DFT results

A Cl atom (bonded to Mo, and to La of the surface; accepting 2 H bonds from O) of intact adsorbed MoO2Cl2 on hydroxylated h-La<sub>2</sub>O<sub>3</sub>(0001) with 10.0 OH nm⁻² (adsorbed at an areal density of 0.83/nm²) was studied in PBEsol ΔSCF on r2SCAN+rVV10 geometries (remark: not checked against measurements; one of several forms of this termination; the surface is metastable, as it has a lower form; partly dissociated, with a bond stretched by over 18%; a bond of the surface opens; a little less sure, as it converged slowly), where its core-level Cl 2p3/2 binding-energy shift (relative to Cl bonded to Mo in gaseous MoO2Cl2) equals -4.66 eV.
A Cl atom (in Cl3W; bonded to W; one of 3 alike) of the adsorbed product of the step WCl4* → WCl3* + Cl* (earlier: WCl5 dissociates at its bond to Cl) on adsorbate-free Cu(111) (adsorbed at an areal density of 1.14/nm²) was studied in RPBE ΔSCF on r2SCAN+rVV10 geometries (remark: not checked against measurements; the product may have lower forms), where its core-level Cl 2p3/2 binding-energy shift (relative to Cl bonded to H in gaseous HCl, after adding the adsorbate-free surface's work function) equals -4.03 eV.
Within RPBE ΔSCF on r2SCAN+rVV10 geometries, a Cl atom (bonded to Ta, and to Al of the surface; one of 4 alike) of intact adsorbed TaCl5 on clean (110) surface of NiAl (adsorbed at an areal density of 1.08/nm²) (remark: not checked against measurements) is found to have a core-level Cl 2p3/2 binding-energy shift (relative to Cl bonded to Ta in gaseous TaCl5, a mean over 5 such atoms, after adding the adsorbate-free surface's work function) of -2.31 eV.
A Cl atom (bonded to Si, and to Ru of the surface; one of 2 alike) of intact adsorbed SiMe2Cl2 on adsorbate-free Ru(0001) (adsorbed at an areal density of 0.99/nm²) was studied in r2SCAN ΔSCF on r2SCAN+rVV10 geometries (remark: not checked against measurements; at best metastable, as a reacted form is lower), where its core-level Cl 2p3/2 binding-energy shift (relative to Cl bonded to Si in gaseous SiMe2Cl2, after adding the adsorbate-free surface's work function) equals -0.41 eV, its initial-state part of the Cl 2p3/2 shift (relative to Cl bonded to Si in gaseous SiMe2Cl2, after adding the adsorbate-free surface's work function) equals 2.14 eV and its final-state (screening) part of the Cl 2p3/2 shift (relative to Cl bonded to Si in gaseous SiMe2Cl2, after adding the adsorbate-free surface's work function) equals -2.55 eV.
Within r2SCAN ΔSCF on r2SCAN+rVV10 geometries, a Cl atom (bonded to Zr; one of 4 alike) of intact adsorbed ZrCl4 on amorphous SiO2 with 4.1 F per nm² (coverage 0.69 per nm²) (remark: not checked against measurements; one small patch, and a learned potential made the glass; the surface is metastable, as it has a lower form) is found to have a core-level Cl 2p3/2 binding-energy shift (relative to Cl bonded to Zr in gaseous ZrCl4) of -0.77 eV, an initial-state part of the Cl 2p3/2 shift (relative to Cl bonded to Zr in gaseous ZrCl4) of -0.10 eV and a final-state (screening) part of the Cl 2p3/2 shift (relative to Cl bonded to Zr in gaseous ZrCl4) of -0.67 eV.
Within PBEsol ΔSCF on r2SCAN+rVV10 geometries, a Cl atom (in Cl5Si2; bonded to Si; Cl-Si 2.07 Å; one of 4 alike) of reacted Si2Cl6 (split into Cl5Si2 (on Ge) and Cl (on Ge)) on bare Ge(100) p(2×2) surface with tilted dimers (adsorbed at an areal density of 0.78/nm²) (remark: not checked against measurements; other products may be lower) is found to have a core-level Cl 2p3/2 binding-energy shift (relative to Cl bonded to Si in gaseous Si2Cl6) of -2.04 eV.
A Cl atom (bonded to Ta, and to Si of the surface; Cl-Ta 2.85 Å, Cl-surface Si 2.08 Å) of intact adsorbed TaCl5 on bare β-Si<sub>3</sub>N<sub>4</sub> (0001) surface (adsorbed at an areal density of 0.67/nm²) was studied in PBEsol ΔSCF on r2SCAN+rVV10 geometries (remark: not checked against measurements; the surface is metastable, as it has a lower form; partly dissociated, with a bond stretched by over 18%), where its core-level Cl 2p3/2 binding-energy shift (relative to Cl bonded to Ta in gaseous TaCl5, a mean over 5 such atoms) equals -0.14 eV.
Within r2SCAN ΔSCF on r2SCAN+rVV10 geometries, a Cl atom (bonded to Zr; 3.9 Å above the adsorbate-free surface's top heavy atom) of intact adsorbed ZrCl4 on pristine surface of amorphous Al<sub>2</sub>O<sub>3</sub> (adsorbed at an areal density of 0.90/nm²) (remark: not checked against measurements; one small patch, and a learned potential made the glass; at best metastable, as a reacted form is lower) is found to have a core-level Cl 2p3/2 binding-energy shift (relative to Cl bonded to Zr in gaseous ZrCl4) of -1.89 eV, an initial-state part of the Cl 2p3/2 shift (relative to Cl bonded to Zr in gaseous ZrCl4) of -1.01 eV and a final-state (screening) part of the Cl 2p3/2 shift (relative to Cl bonded to Zr in gaseous ZrCl4) of -0.88 eV.
Within RPBE ΔSCF on r2SCAN+rVV10 geometries, a Cl atom (in Cl3W; bonded to W, and to Ir of the surface; one of 2 alike) of the adsorbed product of the step WCl4* → WCl3* + Cl* (earlier: WCl5 dissociates at its bond to Cl) on adsorbate-free Ir(111) (adsorbed at an areal density of 0.98/nm²) (remark: not checked against measurements; the product may have lower forms) is found to have a core-level Cl 2p3/2 binding-energy shift (relative to Cl bonded to H in gaseous HCl, after adding the adsorbate-free surface's work function) of -3.23 eV.
A Cl atom (bonded to Si of the surface; one of 2 alike) of reacted WCl5 (split into Cl3W (on Si) and 2 × Cl (on Si)) on bare Si(100), with buckled dimers (p(2×2)) (coverage 0.85 per nm²) was studied in PBEsol ΔSCF on r2SCAN+rVV10 geometries (remark: not checked against measurements; other products may be lower), where its core-level Cl 2p3/2 binding-energy shift (relative to Cl bonded to H in gaseous HCl) equals -3.41 eV.
A Cl atom (bonded to 2 Ga of the surface) of reacted Cl2 (split into Cl (on O) and Cl (on Ga)) on bare β-Ga<sub>2</sub>O<sub>3</sub> (010) surface (adsorbed at an areal density of 0.73/nm²) was studied in r2SCAN ΔSCF on r2SCAN+rVV10 geometries (remark: not checked against measurements; the surface is metastable, as it has a lower form; other products may be lower), where its core-level Cl 2p3/2 binding-energy shift (relative to Cl bonded to Cl in gaseous Cl2) equals -2.40 eV, its initial-state part of the Cl 2p3/2 shift (relative to Cl bonded to Cl in gaseous Cl2) equals -0.38 eV and its final-state (screening) part of the Cl 2p3/2 shift (relative to Cl bonded to Cl in gaseous Cl2) equals -2.02 eV.
Within all-electron r2SCAN ΔSCF on r2SCAN+rVV10 geometries, a Cl atom (bonded to Sn; one of 4 alike) of gaseous tin tetrachloride (SnCl4) (gas phase, single molecule) is found to have a core-level Cl 2p3/2 binding-energy shift (relative to Cl bonded to H in gaseous HCl) of -1.07 eV.
A Cl atom (in Cl2Mo; bonded to Mo, and to 3 Ta of the surface) of reacted MoCl5 (split into Cl2Mo (on Ta) and 3 × Cl (on Ta)) on bare θ-TaN(0001), ending in Ta (adsorbed at an areal density of 1.12/nm²) was studied in PBEsol ΔSCF on r2SCAN+rVV10 geometries (remark: not checked against measurements; the surface is metastable, as it has a lower form; other products may be lower), where its core-level Cl 2p3/2 binding-energy shift (relative to Cl bonded to H in gaseous HCl, after adding the adsorbate-free surface's work function) equals -1.47 eV.
Within r2SCAN ΔSCF on r2SCAN+rVV10 geometries, a Cl atom (in Cl4Ta; bonded to Ta, and to Al of the surface; one of 3 alike) of reacted TaCl5 (split into Cl4Ta (on Al and N) and Cl (on Al)) on bare AlN(10-10) (coverage 1.08 per nm²) (remark: not checked against measurements; other products may be lower) is found to have a core-level Cl 2p3/2 binding-energy shift (relative to Cl bonded to Ta in gaseous TaCl5, a mean over 5 such atoms) of -1.38 eV, an initial-state part of the Cl 2p3/2 shift (relative to Cl bonded to Ta in gaseous TaCl5, a mean over 5 such atoms) of -0.40 eV and a final-state (screening) part of the Cl 2p3/2 shift (relative to Cl bonded to Ta in gaseous TaCl5, a mean over 5 such atoms) of -0.98 eV.
A Cl atom (in Cl5Si2; bonded to Si; one of 5 alike) of reacted Si2Cl6 (split into Cl5Si2 (on As) and Cl (on Ga)) on clean (110) surface of In<sub>0.5</sub>Ga<sub>0.5</sub>As (adsorbed at an areal density of 0.69/nm²) was studied in PBEsol ΔSCF on r2SCAN+rVV10 geometries (remark: not checked against measurements; the alloy is an ordered stand-in; other products may be lower), where its core-level Cl 2p3/2 binding-energy shift (relative to Cl bonded to Si in gaseous Si2Cl6) equals -1.38 eV.
A Cl atom (bonded to 2 Hf of the surface) of reacted SiCl4 (split into Cl3Si (on O) and Cl (on Hf)) on amorphous HfO2 with 6.7 F per nm² (coverage 0.84 per nm²) was studied in HSE06 ΔSCF on r2SCAN+rVV10 geometries (remark: not checked against measurements; one small patch, and a learned potential made the glass; the surface is metastable, as it has a lower form; other products may be lower), where its core-level Cl 2p3/2 binding-energy shift (relative to Cl bonded to Si in gaseous SiCl4) equals -2.80 eV.
Within PBEsol ΔSCF on r2SCAN+rVV10 geometries, a Cl atom (bonded to Zr of the surface; accepting an H bond from O) of reacted SiMe3Cl (split into C3H9Si (on O) and Cl (on Zr)) on ZrO<sub>2</sub>(001) (monoclinic, hydroxylated, bridging OH at 7.5 nm⁻²) (adsorbed at an areal density of 0.93/nm²) (remark: not checked against measurements; other products may be lower) is found to have a core-level Cl 2p3/2 binding-energy shift (relative to Cl bonded to Si in gaseous SiMe3Cl) of -2.61 eV.
Within r2SCAN ΔSCF on r2SCAN+rVV10 geometries, a Cl atom (bonded to 3 W of the surface) of the adsorbed product of the step AlCl3 → AlCl2* + Cl* on adsorbate-free W(110) (adsorbed at an areal density of 0.88/nm²) (remark: not checked against measurements; the product may have lower forms) is found to have a core-level Cl 2p3/2 binding-energy shift (relative to Cl bonded to Al in gaseous AlCl3, after adding the adsorbate-free surface's work function) of -1.94 eV, an initial-state part of the Cl 2p3/2 shift (relative to Cl bonded to Al in gaseous AlCl3, after adding the adsorbate-free surface's work function) of 1.49 eV and a final-state (screening) part of the Cl 2p3/2 shift (relative to Cl bonded to Al in gaseous AlCl3, after adding the adsorbate-free surface's work function) of -3.43 eV.
A Cl atom (bonded to Si) of intact adsorbed SiHCl3 on TiO<sub>2</sub>(001) (anatase, hydroxylated, terminal OH at 4.7 nm⁻²) (adsorbed at an areal density of 0.78/nm²) was studied in HSE06 ΔSCF on r2SCAN+rVV10 geometries (remark: not checked against measurements; the real surface's full reconstruction is left out), where its core-level Cl 2p3/2 binding-energy shift (relative to Cl bonded to Si in gaseous SiHCl3) equals -1.40 eV.
Within r2SCAN ΔSCF on r2SCAN+rVV10 geometries, a Cl atom (bonded to Si of the surface; one of 2 alike) of reacted NbCl5 (split into Cl3Nb (on Co and Si) and 2 × Cl (on Si)) on clean Si-Co-Si trilayer-terminated CoSi<sub>2</sub>(111) (adsorbed at an areal density of 0.91/nm²) (remark: not checked against measurements; other products may be lower) is found to have a core-level Cl 2p3/2 binding-energy shift (relative to Cl bonded to Nb in gaseous NbCl5, a mean over 5 such atoms, after adding the adsorbate-free surface's work function) of -2.31 eV, an initial-state part of the Cl 2p3/2 shift (relative to Cl bonded to Nb in gaseous NbCl5, a mean over 5 such atoms, after adding the adsorbate-free surface's work function) of -0.27 eV and a final-state (screening) part of the Cl 2p3/2 shift (relative to Cl bonded to Nb in gaseous NbCl5, a mean over 5 such atoms, after adding the adsorbate-free surface's work function) of -2.04 eV.
Within HSE06 ΔSCF on r2SCAN+rVV10 geometries, a Cl atom (bonded to Hf, and to Si of the surface; one of 2 alike) of intact adsorbed HfCl4 on clean Si<sub>0.5</sub>Ge<sub>0.5</sub>(100)-p(2×2) with buckled dimers (adsorbed at an areal density of 0.82/nm²) (remark: not checked against measurements; one random arrangement of the alloy) is found to have a core-level Cl 2p3/2 binding-energy shift (relative to Cl bonded to Hf in gaseous HfCl4) of -1.46 eV.
Within PBEsol ΔSCF on r2SCAN+rVV10 geometries, a Cl atom (bonded to Hf; Cl-Hf 2.35 Å) of intact adsorbed HfCl4 on bare diamond(100), with symmetric dimers (2×1) (coverage 0.99 per nm²) (remark: not checked against measurements; a lower magnetic state wasn't used) is found to have a core-level Cl 2p3/2 binding-energy shift (relative to Cl bonded to Hf in gaseous HfCl4) of -1.92 eV.
Within RPBE ΔSCF on r2SCAN+rVV10 geometries, a Cl atom (in Cl2W; bonded to W) of reacted WCl6 (split into Cl2W (on Mo) and 4 × Cl (on Mo)) on adsorbate-free Mo(110) (adsorbed at an areal density of 0.89/nm²) (remark: not checked against measurements; other products may be lower) is found to have a core-level Cl 2p3/2 binding-energy shift (relative to Cl bonded to W in gaseous WCl6, after adding the adsorbate-free surface's work function) of -2.66 eV.
Within r2SCAN ΔSCF on r2SCAN+rVV10 geometries, a Cl atom (in C2H6ClSi; bonded to Si, and to Ti of the surface) of reacted SiMe2Cl2 (split into C2H6ClSi (on Ti) and Cl (on Ti)) on clean (100) surface of TiN (adsorbed at an areal density of 0.86/nm²) (remark: not checked against measurements; other products may be lower) is found to have a core-level Cl 2p3/2 binding-energy shift (relative to Cl bonded to Si in gaseous SiMe2Cl2, after adding the adsorbate-free surface's work function) of -3.53 eV, an initial-state part of the Cl 2p3/2 shift (relative to Cl bonded to Si in gaseous SiMe2Cl2, after adding the adsorbate-free surface's work function) of -1.21 eV and a final-state (screening) part of the Cl 2p3/2 shift (relative to Cl bonded to Si in gaseous SiMe2Cl2, after adding the adsorbate-free surface's work function) of -2.32 eV.
Within r2SCAN ΔSCF on r2SCAN+rVV10 geometries, a Cl atom (bonded to 3 Y of the surface) of reacted SiMe3Cl (split into C3H9Si (on O) and Cl (on Y)) on hydroxylated bixbyite Y2O3(111), with 3.1 bridging OH per nm² (coverage 0.52 per nm²) (remark: not checked against measurements; other products may be lower) is found to have a core-level Cl 2p3/2 binding-energy shift (relative to Cl bonded to Si in gaseous SiMe3Cl) of -3.04 eV, an initial-state part of the Cl 2p3/2 shift (relative to Cl bonded to Si in gaseous SiMe3Cl) of -1.57 eV and a final-state (screening) part of the Cl 2p3/2 shift (relative to Cl bonded to Si in gaseous SiMe3Cl) of -1.47 eV.
A Cl atom (in ClHOSn; bonded to Sn) of the adsorbed product of the step O-SnCl3* + H2O → O-SnCl2(OH)* + HCl (earlier: SnCl4 binds at O-H and loses Cl as HCl) on hydroxylated w-ZnO(0001) with a bridging OH coverage of 5.6 nm⁻² (adsorbed at an areal density of 0.92/nm²) was studied in PBEsol ΔSCF on r2SCAN+rVV10 geometries (remark: not checked against measurements; the slab has an unscreened polarization field; the product may have lower forms; less sure, as electrons probably drifted into a level that the hole pulls down), where its core-level Cl 2p3/2 binding-energy shift (relative to Cl bonded to Sn in gaseous SnCl4) equals -4.02 eV.
A Cl atom (bonded to W; one of 2 alike) of intact adsorbed WCl6 on adsorbate-free Rh(111) (adsorbed at an areal density of 1.01/nm²) was studied in r2SCAN ΔSCF on r2SCAN+rVV10 geometries (remark: not checked against measurements; at best metastable, as a reacted form is lower; a charge-transfer final state, so the main line may lie higher), where its core-level Cl 2p3/2 binding-energy shift (relative to Cl bonded to W in gaseous WCl6, after adding the adsorbate-free surface's work function) equals -3.17 eV and its final-state (screening) part of the Cl 2p3/2 shift (relative to Cl bonded to W in gaseous WCl6, after adding the adsorbate-free surface's work function) equals -2.04 eV.
A Cl atom (in ClSi; bonded to Si) of reacted SiHCl3 (split into ClSi (on Ta), H (on Ta) and 2 × Cl (on Ta)) on adsorbate-free Ta(110) (adsorbed at an areal density of 0.81/nm²) was studied in RPBE ΔSCF on r2SCAN+rVV10 geometries (remark: not checked against measurements; other products may be lower), where its core-level Cl 2p3/2 binding-energy shift (relative to Cl bonded to Si in gaseous SiHCl3, after adding the adsorbate-free surface's work function) equals -3.03 eV.